First-principles data

1. NdPdZn intermetallic [P6̄2m]: DFT-r2SCAN wavelength (dip in reflectance) 410 nm, reflectance (dip in reflectance) 43 %
2. Ba4Pd3Ga [Pmm2]: DFT-r2SCAN wavelength (dip in reflectance) 430 nm, reflectance (dip in reflectance) 40 %
3. Nb₈Ga intermetallic [Fmmm]: DFT-r2SCAN wavelength (dip in reflectance) 390 nm, reflectance (dip in reflectance) 49 %
4. Mg₂Pd₂In intermetallic [R3̄m]: DFT-r2SCAN wavelength (dip in reflectance) 450 nm, reflectance (dip in reflectance) 38 %
5. La6Ir2TeSe3 [C2/m]: r²SCAN+rVV10 wavelength (dip in reflectance) 750 nm, reflectance (dip in reflectance) 21 %
6. Ti2NiP2 [P63/mmc]: DFT-r2SCAN wavelength (dip in reflectance) 540 nm, reflectance (dip in reflectance) 46 %
7. Fe₆CoIr intermetallic [P4/mmm]: DFT-r2SCAN wavelength (dip in reflectance) 410 nm, reflectance (dip in reflectance) 49 %
8. LaPt2SnSb [P4/nmm]: DFT-r2SCAN wavelength (dip in reflectance) 600 nm, reflectance (dip in reflectance) 46 %